Calculated properties

r²SCAN ΔSCF on r²SCAN+rVV10 geometries gives a Si atom (in C6H18Cl2GeSbSi2; bonded to 3 C and Sb; one of 2 alike) of the adsorbed product of the step O-GeCl3* + Sb(SiMe3)3 → O-GeCl2(Sb(SiMe3)2)* + SiMe3Cl (earlier: GeCl4 binds at O-H and loses Cl as HCl) on α-cristobalite SiO2(101) with 4.9 single silanols per nm² (coverage 0.61 per nm²) (remark: not checked against measurements; the product may have lower forms) an initial-state part of the Si 2p3/2 shift (relative to Si bonded to 3 C and Sb in gaseous Sb(SiMe3)3) of 0.82 eV.
LAK on r²SCAN geometries predicts that an O atom (neighbours Ga at 1.84 Å (which has 4 O), In at 2.12 Å (5 O), In at 2.16 Å (5 O); 3.27 Å from the defect) at an O vacancy with one H 3.4 Å away (charge -1; as H on metal; the missing O was bonded to 3 In and 1 Ga; the metals nearest to the vacant site are Ga at 1.5 Å, Zn at 1.9 Å, Ga at 2.2 Å, Zn at 3.2 Å and Ga at 3.3 Å) in amorphous form of InGaZnO$_{4}$ (remark: such values missed their lab check; a learned potential made the glass; metals trap two of the electrons, and in HSE06 such forms are almost never as stable as charge +1) has a nuclear quadrupole coupling constant C_Q of ¹⁷O of 4.73 MHz and an asymmetry η$_{Q}$ of the quadrupole coupling tensor of 0.34.
detailed balance with unit sticking on rev-vdW-DF2 predicts that Hhfac adsorbed on Rh(100) (Hhfac: hexafluoroacetylacetone (enol)) (remark: this method missed its lab check on binding energies) has a base-10 logarithm of the desorption rate constant in s⁻¹ at 200 °C of -6.2, a base-10 logarithm of the desorption rate constant in s⁻¹ at 300 °C of -1.8 and a base-10 logarithm of the desorption rate constant in s⁻¹ at 400 °C of 1.3.
PBEsol on HSE06 geometries gives Ti$_{\mathrm{Hf}}$-H$_{\mathrm{i}}$ in ordered Hf$_{0.5}$Zr$_{0.5}$O$_{2}$ (#7) (polar orthorhombic phase, Hf and Zr in alternate (001) planes, charge 0, spin 1/2, about C1 symmetry, nucleus: Ti with 7 O at 2.08 to 2.36 Å and 1 H at 2.30 Å, part of the defect and with the most spin) (remark: transition-metal guests' couplings missed their lab check; the orbital term is left out, and may be large) an A$_{dip}$(⁴⁷Ti) (A∥ = A$_{iso}$ + 2A_dip) of 15.4 MHz.
HSE06 gives Al$_{\mathrm{Hf}}$-Vac$_{\mathrm{O}}$ in m-HfO$_{2}$ (4-coordinate O site, mean O–Hf bond length 2.20 Å, spin-only moments 1 μB (charge 0) and 0 μB (charge -1), charge 0 in a higher-lying local minimum) (remark: such barriers missed their lab check, and real ones can be far lower) a classical electron-capture energy barrier from the crossing of the configuration-coordinate curves, initial charge 0 of 0.09 eV and an E$_{b}$ (Marcus), electron capture, q = 0 of 0.08 eV.
optB88-vdW//rev-vdW-DF2 gives the reaction MoO2(acac)2* → MoO(acac)2* + O* on Mo(110) precovered with 5.7 CH3 per nm² (1.75 nm² cell, acac: acetylacetonate) (remark: the same calculation in rev-vdW-DF2 missed its lab check on clean surfaces' barriers; no saddle, and the path may rise further) a maximum energy along the proposed reaction path, relative to the adsorbed reactant of 0.33 eV and an E$_{a}$,app along the proposed path (gas-phase reactant as reference) of -3.82 eV.
r2SCAN predicts that CZr (#225) (stretched along [110], otherwise unconstrained) (remark: past the first instability in r2SCAN) has a lowest normal-mode frequency of a small supercell at tensile strain ε = 15% (centre-of-mass translations omitted, negative for an unstable mode) of -1.06 THz, a lowest normal-mode frequency of a small supercell at tensile strain ε = 17.5% (centre-of-mass translations omitted, negative for an unstable mode) of -3.79 THz, a lowest normal-mode frequency of a small supercell at tensile strain ε = 20% (centre-of-mass translations omitted, negative for an unstable mode) of -6.40 THz, a lowest normal-mode frequency of a small supercell at tensile strain ε = 22.5% (centre-of-mass translations omitted, negative for an unstable mode) of -7.88 THz and a lowest normal-mode frequency of a small supercell at tensile strain ε = 25% (centre-of-mass translations omitted, negative for an unstable mode) of -8.99 THz.
r²SCAN-D4//ωB97X-D3(BJ) gives the gas-phase oxidative addition NbHCp2 + HCl → NbH2Cp2Cl (remark: the same calculation in ωB97M-V missed its lab check on transition metals' reaction enthalpies; the path may end in a higher isomer of the product) a ΔH$_{r}$(T = 298 K) of -162.4 kJ/mol.
r²SCAN molecular dynamics gives the recoil ejection of Al(NH2) from the surface of AlN(0001), with NH2 on three in four of the top Al atoms and NH3 on the rest (kick along the outward normal to the group Al(NH2) as a whole, which has 3 Al-N bonds to the surface and whose Al lies 2.42 Å below the highest atom, 1.00 nm² cell at 0 K, one trajectory after a recoil of 13.92 eV) (remark: may be off, as the trajectory didn't conserve energy well) an Al(NH$_{2}$)$_{2}$ exit angle relative to the normal as it clears the surface of 40 degrees, an in-plane translational energy of Al(NH$_{2}$)$_{2}$ on leaving the surface of 0.25 eV, a kinetic energy of Al(NH$_{2}$)$_{2}$ in its center-of-mass frame as it clears the surface of 0.35 eV, an E$_{kin}$ of the slab at the instant the ejected Al(NH$_{2}$)$_{2}$ clears the surface of 2.43 eV and a largest slab-atom displacement at the moment the ejected Al(NH$_{2}$)$_{2}$ comes clear of 0.99 Å.
r²SCAN ΔSCF on r²SCAN+rVV10 geometries predicts that a C atom (bonded to 3 H and C; one of 3 alike) of intact adsorbed AlEt3 on TiN(111), with a full layer of NH in the places of the next N (coverage 1.08 per nm²) (remark: its lab check passed, but had no case like this; an idealized termination; the hole is probably overscreened in this small cell) has a BE(C 1s) relative to the Fermi edge with single-line experimental calibration of 285.04 eV.
optB86b-vdW on r²SCAN geometries gives migration of the Si interstitial in AlCTa$_{2}$ (#194) (remark: not checked against measurements) a barrier to migration parallel to the (001) plane of 0.38 eV, an upper bound on the barrier to 3D long-range migration, E$_{m}$ of 7.14 eV and a highest saddle-point energy along the Si diffusion path relative to bulk Si of 2.17 eV.
r2SCAN gives the 90 O atoms in In-Zn-O in the amorphous phase (In:Zn at. ratio 1:1) (defect-free, melt-quenched sample 5) (remark: not checked against measurements; a learned potential made the glass) a mean initial-state ΔE$_{B}$(O 1s) for the 11 sites with 1 In + 3 Zn coordination (zero at the mean of all O sites) of -0.01 eV and a mean initial-state O 1s BE shift of the 3 atoms with 4 Zn nearest neighbors (vs. the overall O mean) of -0.11 eV.
PBEsol gives W_Co at the Si-terminated CoSi$_{2}$(111)/Ru(0001) coincidence interface (0.86 nm² of interface per solute atom, supercell with 7:13 surface cells, rotation angle 5.2°, in-plane strains in Ru of 2% and 2%) (remark: the same calculation in r2SCAN missed its lab check; an idealized interface, with no sites tried inside the Ru; the conductor would break within itself first) a free-surface minus interface segregation energy per solute atom (Rice-Wang, negative = embrittling), with the solute on the Ru fracture surface of 2.25 eV.
HSE06 predicts that Pd on Si's site in Si2CN4 (Aea2) has a nearest-neighbour Pd–N distance, charge state +1 of 1.93 Å, a palladium displacement from the lattice site in the +1 charge state of 0.36 Å, a nearest-neighbour Pd–N distance, charge state 0 of 1.96 Å, a palladium displacement from the lattice site in the 0 charge state of 0.39 Å, a nearest-neighbour Pd–N distance, charge state -1 of 1.99 Å and a palladium displacement from the lattice site in the -1 charge state of 0.47 Å.
r²SCAN-D4/SMD//B3LYP-D4 gives the aqueous Zn(OH)(H$_{2}$O)$_{2}$-TeH + OH⁻ reaction (Zn–Te cleavage, ZnTe cluster model) (3 more waters included explicitly, 1 mol dm⁻³ etchant, proceeds by hydrolysis) (remark: this method missed its lab check; includes the metal's uptake of water; the metal may hold too few waters) a Gibbs free energy of the reactant complex relative to the separated reactants at 25 °C of -36.6 kJ/mol, a ΔG‡ relative to separated reactants (Zn-O forming, Zn-Te breaking, 25 °C) of 6.6 kJ/mol and a relative free energy of the product complex (PC) at 25 °C, with the sum of the isolated reactants set to zero of -2.2 kJ/mol.
r2SCAN predicts that an O atom (bonded to 4 In at 2.11 to 2.39 Å) in amorphous InGaZnO_x (In/Ga/Zn molar ratio 5/1/6) (defect-free, melt-quenched sample 6) (remark: such values missed their lab check; a learned potential made the glass) has a nuclear quadrupole coupling constant C_Q of ¹⁷O of -3.40 MHz and an asymmetry η$_{Q}$ of the quadrupole coupling tensor of 0.45.
LAK on r²SCAN geometries gives an O vacancy (charge +1; the missing O was bonded to 1 In and 2 Ga; nearest metals Ga at 1.8 Å, In at 2.0 Å, Ga at 2.2 Å, Zn at 3.0 Å and In at 3.2 Å) in amorphous InGaZnO_x (In/Ga/Zn molar ratio 2/3/1) (remark: not checked against measurements; a learned potential made the glass; this form is never the stable one in HSE06) a second-moment width √M$_{2}$ of the full In, Ga and H ESR hyperfine envelope of 89.5 mT, a square root of the second central moment of the full EPR spectrum due to In, Ga and H hyperfine interactions without the nucleus contributing most of 52.9 mT and a participation ratio (PR) of the spin density as a fraction of a roughly 170-atom cell of 0.047.
RPBE on r²SCAN+rVV10 geometries predicts that isolated Sb atom on a suspended pristine 1T-ZrS$_{2}$ monolayer (remark: not checked against measurements) has a penetration barrier through the sheet from the most stable site of 2.57 eV.
PBEsol predicts that the band of the antisymmetric Si-H stretch of SiH2 bonded to two Si (one mode per cell) at the reacting site after the step Si2H6(g) → Si2H5* + H* (at two neighbouring top atoms (bare Si and bare Si)) on Si(111) with adsorbed H covering the rest of the surface (lateral cell size 1.2 nm²) (remark: not checked against measurements; the product may have lower forms; rough, from few k-points) has an infrared band strength per cell, summed over the two in-plane axes of 69 km/mol.
HSE06 on r²SCAN geometries gives InGaZnO4 (R3m) with Ta on 11.1% of the Ga sites (1.4×10²¹ cm⁻³) (crystal with Ga and Zn in separate layers, periodic array of neutral dopants, at the undoped r2SCAN lattice, site symmetry m, no spin-orbit coupling) (remark: this method missed its lab check; another form is close in energy, and other methods may prefer it) an E$_{F}$ − E$_{V}$ of 4.772 eV, an upward shift of the absorption onset energy of 1.784 eV, an electron optical effective mass of 0.608 m_e and a bare plasma energy of 2.49 eV.
RPBE//rev-vdW-DF2 predicts that adsorbed Ni(CO)$_{4}$ on NiAl(110) (mixed Al/Ni termination, CO precoverage 6.4 nm⁻²) (simulation cell of 0.94 nm² in the surface plane) (remark: the same calculation in rev-vdW-DF2 missed its lab check on clean surfaces; an adsorbed state may be short-lived; it binds differently on the clean surface) has an E$_{ads}$ − E$_{ads}$(clean surface), positive if weaker of 0.69 eV.
PBEsol gives Sr$_{4}$Ti$_{3}$O$_{10}$ in the Ruddlesden-Popper structure with 1 substitutional Ca on the Sr sublattice per 2-formula-unit cell (stress-free, space group P1, the ideal Ruddlesden-Popper cell's axes a ≤ b, single domain at 0 K and fixed strain) (remark: the same calculation in r2SCAN+rVV10 missed its lab check; the cell is polar, so this may be a frozen ferroelectric's response) a minimum eigenvalue of the total (electronic + ionic) dielectric tensor of 42.3, an intermediate principal static dielectric constant of 219 and a static dielectric constant ε$_{s}$ (largest principal component) of 379.
B3LYP-D4/C-PCM with no outer waters predicts that [Cd(H$_{3}$SiO$_{4}$)(OH)(H$_{2}$O)$_{4}$] dissolved in water (distorted octahedral, singlet, ligand bound by 1 O, protonated at O ×3; ligand, in any protonation state: silicate) has a Cd–O bond distance to the ligand of 2.301 Å, a Cd–O(hydroxo) bond length of 2.190 Å, a shortest cadmium–water bond length of 2.352 Å and a max. cadmium–water bond length r(Cd–O$_{w}$) of 2.546 Å.
r²SCAN+rVV10 gives the reaction Si-O + HBr → Si-Br + H-O of one molecule with one Si-O bond in organosilicate glass (SiCOH) with one methyl group to three Si (modelled as Si30C10O55H30) (at one 1.63 Å bond picked as typical, with the attacked Si bonded to 3 O and 1 C, and the leaving O to 2 Si at an angle of 144° to the bond) (remark: barely checked against measurements; the glass is a bond-switching model; probably about 0.2 eV too low, to judge by coupled cluster on molecules; the attacked bond doesn't fully break; a higher saddle may lie on the way) a saddle-point energy (isolated molecule + pristine glass taken as zero) of 1.51 eV and an energy barrier relative to the most stable pre-reaction complex at the bond of 1.51 eV.
r²SCAN+rVV10 gives 2H-MoTe$_{2}$ (P63/mmc) doped on the Te site to N/(N + Te) = 6.25% (1.6×10²¹ cm⁻³) (bulk layered crystal, periodic neutral dopants, undoped r2SCAN+rVV10 lattice, site symmetry 3m) (remark: not checked against measurements) a mean bond distance between the nitrogen atom and its first neighbours of 1.988 Å, a magnitude of the N off-centring from the lattice site of 0.89 Å and a mean NN distance d$_{NN}$ of the replaced atom (undoped host) of 2.722 Å.
r²SCAN on HSE06 geometries gives Co$_{\mathrm{Ge}}$ in argutite (GeO$_{2}$) (charge 0, spin 1/2, about D2h symmetry, nucleus: O with 3 Ge at 1.88 to 1.91 Å, 3.92 Å from the atom with the most spin, mean of 8 alike) (remark: in a test radical the isotropic part was over 25% off the all-electron value) an isotropic hyperfine parameter a for ¹⁷O of -0.42 MHz and an electron–nuclear dipolar coupling constant T for ¹⁷O (A∥ = A$_{iso}$ + 2T) of -0.62 MHz.
r2SCAN predicts that Li$_{\mathrm{i}}$ in RhSi (#62) (remark: not checked against measurements) has an E$_{sol}$(Li) vs. bulk Li of 0.95 eV.
PBEsol (partly with r²SCAN force constants) + T-matrix and Boltzmann transport gives Si$_{\mathrm{i}}$ in monoclinic Ga$_{2}$O$_{3}$ (charge state +4, free-carrier scattering neglected, directionally averaged) (remark: the same calculation in r2SCAN missed its lab check on dopants that give free carriers; the defect's scattering is probably a little low; rough, as a distortion around the defect is nearly unstable) a threshold defect concentration (10% decrease in lattice thermal conductivity κ$_{lat}$, 300 K) of 6.6e+18 per cm³ and a threshold defect concentration (50% decrease in lattice thermal conductivity κ$_{lat}$, 300 K) of 1e+20 per cm³.
rev-vdW-DF2 predicts that CH$_{3}$CH* → CH$_{3}$* + CH* on Ir(100) (remark: this method missed its lab check) has an activation energy (E$_{a}$) relative to the adsorbed reactant state of 1.17 eV.
r²SCAN+rVV10 gives an isolated W atom on Pt(111) precovered with 1/4 monolayer of S (remark: not checked against measurements; it has partly or wholly broken a bond of the surface; the program warned about an electronic state; the added element's arrangement is assumed) a lowest hopping diffusion barrier of 0.900 eV.
r²SCAN+rVV10 gives the etch step Cl2(g) → Cl (on a further Br) + Cl (on a further Ge), with the surface's Ge-Br parted, which frees BrCl (the first reaction of Cl2 near the Ge-Ge back bond of (*Ge)3GeBr) on mono-Br-terminated Ge(111), one Br per top-layer Ge (lateral cell area of 1.25 nm²) a zero-point vibrational energy correction to the barrier from the adsorbed state of -0.02 eV, a ZPE correction to the transition-state energy (vs. separated reactants) of -0.01 eV, a zero-point energy correction to the pre-reaction adsorption energy of 0.01 eV and a zero-point energy correction to the reaction energy, from separated reactants to product of 0.02 eV.
r2SCAN gives an O atom (bonded to 1 In and 2 Ga; 3.68 Å from the defect) at interstitial H (charge -1; as a hydroxyl; nearest metals Ga at 2.3 Å, Ga at 2.5 Å, In at 2.5 Å, Ga at 2.9 Å and In at 3.0 Å) in In-Ga-O in the amorphous phase (In:Ga at. ratio 1:2) (remark: not checked against measurements; a learned potential made the glass; metals trap two of the electrons, and in HSE06 such forms are almost never as stable as charge +1; includes a lasting rearrangement of the glass; without the cell's charged background, about 0.2 eV higher per unit of positive charge; with the core hole its sign may differ) an initial-state O 1s core-level binding energy shift relative to the O average in the defect-free film of -0.24 eV and an O 1s binding energy shift in the initial-state approximation, relative to the same atom without the defect of -0.22 eV.